{"compound": "ordered NaTa0.5Nb0.5O3", "space_group": "P4/mmm, #123", "method": "B3LYP", "calculated energy gap [eV]": 3.23}
{"compound": "PtAuRuAl", "space_group": "Pmmm", "system": "at 9 GPa", "method": "PBEsol", "lattice constant a [Å]": 3.983, "lattice constant b [Å]": 3.645, "c-axis lattice parameter [Å]": 3.901, "calculated density [g cm⁻³]": 15.25, "average nearest-neighbour interatomic distance [Å]": 2.670, "mean distance d_avg of the 12 nearest atoms from the Ru site [Å]": 2.719}